First-principles data

1. triclinic TlTeH (P-1), (100) biaxial strain, ε∥ = +1.6%, ε⊥ = 0: rVV10 (remark: doubtful: the result may have an error that comes from the set-up or the analysis) lowest Γ-point phonon frequency excluding acoustic modes (imaginary reported as negative) -94.35 cm⁻¹
2. In3GaAs4 (Amm2): r2SCAN lowest Γ-point phonon frequency excluding acoustic modes (imaginary reported as negative) 44.56 cm⁻¹, directionally averaged lattice thermal conductivity κL at 300 K 16.86 W/m-K, average lattice thermal conductivity of the isotopically pure crystal at 300 K 16.90 W/m-K [lab value: Ga0.25In0.75As (alloy, F-43m): thermal conductivity 0.08 W/(cm K) (polycrystal, 300 K)]
3. rhombohedral KClF6 (R-3): PBEsol (remark: doubtful: two programs disagree under PBEsol) lowest Γ-point phonon frequency excluding acoustic modes (imaginary reported as negative) 36.51 cm⁻¹
4. NbMo2Ru (Ama2): PET-OMAD-S (machine-learned potential) lowest Γ-point phonon frequency excluding acoustic modes (imaginary reported as negative) 99.54 cm⁻¹